DFT results

SiO2(0001) (α-quartz, 9.7 geminal silanols/nm²), surface O atom (bonded to H and Si, and to B of the adsorbate; donating an H bond to O; level with the adsorbate-free surface's top heavy atom) beside intact adsorbed BCl3, coverage 0.70 per nm²; r2SCAN ΔSCF on r2SCAN+rVV10 geometries (remark: its lab check passed, but had no case like this); O 1s XPS peak position on a binding-energy scale zeroed at the adsorbate-free surface's vacuum level and calibrated with one measured line: 539.76 eV; O 1s chemical shift referenced to the substrate's own O 1s line: 1.76 eV; O 1s BE shift from the substrate line (initial-state part only): 1.71 eV; final-state contribution to the O 1s core-level shift relative to the substrate peak: 0.05 eV
clean W(110) surface, reaction [C5H7O2]* + Mo(NtBu)2(NMe2)2 → NMe2* + [C5H7O2]Mo(NtBu)2(NMe2)* (Mo(NtBu)2(NMe2)2 = bis(tert-butylimido)bis(dimethylamido)molybdenum) at a full inhibitor layer of acetylacetone (enol) (bound by Hacac → C5H7O2* + ½ H2; 2.7 per nm²), less one molecule per cell,, 1.48 nm² cell, gas at 10 Pa; transition-state theory on rev-vdW-DF2//r2SCAN+rVV10 (remark: not checked against measurements; from a constrained structure, not a true saddle; with estimated vibrations); log10 of the net turnover frequency in s⁻¹ at 150 °C, neglecting competing reactions: -26.4; log10 of the net turnover frequency in s⁻¹ at 250 °C, neglecting competing reactions: -22.7; log10 of the net turnover frequency in s⁻¹ at 350 °C, neglecting competing reactions: -20.1
alpha-molybdenum ditelluride, As-for-Te substitution (As_Te), in the growth that favours it most, with chemical potentials relative to the elements of -0.19 eV for As and -0.2 eV for Te; r2SCAN+rVV10 with HSE06 band edges (remark: not checked against measurements); charge-state 0 formation energy (EF at the VB maximum): 1.04 eV; charge-state -1 formation energy (EF at the VB maximum): 1.18 eV; formation energy with the Fermi level at midgap: 0.58 eV
non-crystalline Ga-Zn oxide of metal composition Ga:Zn = 1:1, O atom (bonded to 1 Ga and 3 Zn; 2.77 Å from the defect) at an O vacancy (charge 0; the missing O was bonded to 1 Ga and 3 Zn; nearest metals Ga at 1.6 Å, Zn at 1.8 Å, Zn at 2.5 Å, Zn at 2.7 Å and Ga at 3.6 Å); r2SCAN meta-GGA (remark: such values missed their lab check; a learned potential made the glass); electric quadrupole coupling constant C_Q of the O-17 nucleus: 1.97 MHz; quadrupolar asymmetry parameter ηQ: 0.55
monoclinic hafnium oxide (P21/c), Ba-for-Hf substitution (Ba_Hf), net spin 0 μB at charge 0 and 1 μB at charge -1; DD-r2SCAN (remark: one charge is never the lowest (negative U); the host also self-traps holes; such values missed their lab check); vertical excitation energy from the VBM to the defect level, initial charge state 0: 6.12 eV
wurtzite AlN with B on 8.33% of the cation sites, stress-free, one quasi-random Al44B4N48 cell, lowest unconstrained path found for polarization reversal in 48 formula units; r2SCAN+rVV10 (remark: not checked against measurements); ΔEsw (switching barrier): 85.0 meV per formula unit
gas-phase dissociative electron attachment e⁻ + TiCl3(NMe2) → TiCl2(NMe2) + Cl⁻; B2GP-PLYP-D3(BJ)//ωB97X-D3(BJ) (remark: not checked against measurements); thermochemical reaction threshold ΔE(0 K): 0.81 eV
amorphous InGaZnO4 with a low mass density of 5.24 g cm⁻³, Ga atom (bonded to 4 O; 2.24 Å from the defect) at an O vacancy (charge +2; the missing O was bonded to 1 In and 2 Ga; nearest metals Ga at 1.9 Å, Ga at 2.2 Å, In at 2.7 Å, Ga at 3.2 Å and Zn at 3.5 Å); HSE06 on r2SCAN geometries (remark: such values missed their lab check; a learned potential made the glass); gallium-71 quadrupolar coupling C_Q: 17.3 MHz
diamond cubic Si (Fd-3m), interstitial B, charge 0, spin 1/2, about Cs symmetry, nucleus: Si with 1 B at 2.02 Å and 3 Si at 2.35 to 2.38 Å, 2.02 Å from the atom with the most spin; PBEsol on HSE06 geometries (remark: this charge is never the stable one; the isotropic part lacks core polarization); isotropic part of the ²⁹Si hyperfine tensor: -22.8 MHz; anisotropic part b of the silicon-29 hyperfine interaction (where A∥ = a + 2b): -0.43 MHz
NH2N(a) → NHN(a) + H(a) on the Ru(0001) facet; rev-vdW-DF2 (remark: not checked against measurements); surface reaction energy ΔE, each adsorbate in its own cell: 0.01 eV
gaseous W(CO)5(NH3), name: amminepentacarbonyltungsten; ωB97M-V without VV10//ωB97X-D3(BJ) (remark: not checked against measurements); average static electronic dipole polarizability: 21.2 Å3
wurtzite-structure AlN containing 4.17 at.% boron and 4.17 at.% lanthanum relative to total cations, stress-free, one quasi-random Al44B2La2N48 cell, single domain; DFT-LDA (remark: not checked against measurements); piezoelectric tensor component e33: 1.72 C m⁻²; piezoelectric tensor component e31: -0.63 C m⁻²; piezoelectric tensor component e15: -0.47 C m⁻²; effective e31 of a clamped film: -1.20 C m⁻²
a-AlN, one He atom, at one cell's lowest site, centred 2.29 Å from the nearest atom of the undisturbed glass, closest contact He to Al 2.34 Å, at rest; r2SCAN+rVV10 (remark: a learned potential made the glass); highest harmonic eigenfrequency of the guest with the glass immobilised: 530 cm-1; 2nd highest harmonic vibrational wavenumber of the guest in the rigid glass: 290 cm-1; 3rd highest harmonic normal-mode frequency of the gas species with the glass network fixed: 270 cm-1
single interstitial Ag atom in a-Na2Si2O5, charge +2, mean over cells' lowest sites; r2SCAN meta-GGA (remark: this method missed its lab check; a learned potential made the glass); shortest interatomic distance from Ag: 2.05 angstrom
a polycrystalline fcc Rh interconnect line with a 2 nm nonconducting liner, trench twice as deep as wide, 295 K, diffuse walls, grains as long as the conductor is wide; PBEsol + a Boltzmann-Landauer line model (remark: not checked against measurements; some of the line model's inputs missed their lab checks); resistance per length, 10 nm wide trench: 1350 Ω/μm; resistance per length, 15 nm wide trench: 321 Ω/μm; resistance per length, 20 nm wide trench: 133 Ω/μm; resistance per length, 50 nm wide trench: 12.1 Ω/μm
P(CH3)3 adsorbed on Al-terminated theta-CuAl2(001); rev-vdW-DF2; adsorption-induced change in zero-point energy: 0.04 eV; sum of net atomic Bader charges over the adsorbate: -0.10 e; work function change upon adsorption at one adsorbate per 1.46 nm²: -0.83 eV; largest harmonic frequency of the adsorbed species: 3027 cm-1
MoSi2 (I4/mmm), Ti on Si's site; DFT (PBEsol) (remark: not checked against measurements); formation energy above that of the most favorable Ti site, at the Mo-rich extreme where the formation energy of a native defect falls to zero: 0.00 eV; formation energy above that of the most favorable Ti site, at the Si-rich extreme where the formation energy of a native defect falls to zero: 5.67 eV; ΔEf relative to the most stable Ti site (midpoint chemical potentials): 1.36 eV
wurtzite-structure AlN containing 8.33 at.% indium and 8.33 at.% yttrium relative to total cations, stress-free, one quasi-random Al40In4Y4N48 cell, single domain; r2SCAN+rVV10; clamped-ion piezoelectric constant e33: -0.51 C m⁻²; ionic contribution to the piezoelectric coefficient e33: 2.07 C m⁻²; C33 (clamped-ion): 427 GPa
abstraction ScCl3(g) + SiH3(g) → ScCl2(g) + SiH3Cl(g); ωB97M-V//ωB97X-D3(BJ) (remark: this method missed its lab check on transition metals' reaction enthalpies); ΔH of reaction at 298 K: 24.8 kJ/mol; free enthalpy of reaction ΔrG at 100 °C and 1 bar: 28.0 kJ/mol; free enthalpy of reaction ΔrG at 200 °C and 1 bar: 29.0 kJ/mol; free enthalpy of reaction ΔrG at 300 °C and 1 bar: 30.1 kJ/mol; free enthalpy of reaction ΔrG at 400 °C and 1 bar: 31.2 kJ/mol
YNi4B (P6/mmm); r2SCAN + spin-orbit coupling (remark: not checked against measurements); spin-summed Fermi surface area: 19.2 Å⁻²; vF (Fermi-surface average): 4.29 ×10⁵ m/s; Fermi-level DOS per atom: 0.367 states/(eV atom)
gas-phase reaction AsH3 + H2O → AsH2(OH) + H2; r2SCAN-D4//PBE0-D3(BJ) (remark: not checked against measurements; the barrier from the reactants' complex may be much higher); enthalpy of activation, ΔH‡, at T = 298 K for a single step, with separated reactants as the zero of enthalpy: 227.1 kJ/mol
reaction H2O2 + Ge(OH)2(SiH3)2 → H2O + Ge(OH)2(SiH3)(OSiH3) in aqueous solution, undissociated molecules at 1 mol/L in pure water, no explicit solvent; DLPNO-CCSD(T)/CBS//B3LYP-D4 plus ωB97M-V/SMD solvation (remark: checked against only a few measurements); change in Gibbs energy on reaction at 25 °C: -465.3 kJ/mol
gas-phase reaction SeCl2 → SeCl + Cl; a collision-limit estimate on CCSD(T)//PBE0-D3(BJ) (remark: not checked against measurements); common logarithm of an upper bound on the high-pressure-limit rate constant in s⁻¹ at 200 °C: -9.9; common logarithm of an upper bound on the high-pressure-limit rate constant in s⁻¹ at 300 °C: -5.4; common logarithm of an upper bound on the high-pressure-limit rate constant in s⁻¹ at 400 °C: -2.3
θ-TaN(0001), with a full layer of NH in the places of the next N, butanethiol adsorbed, 0.89 nm² cell; optB88-vdW//r2SCAN+rVV10 (remark: not checked against measurements; a structure isn't fully relaxed; its electronic state is in doubt); molecular E_ads, negative for exothermic adsorption: -0.68 eV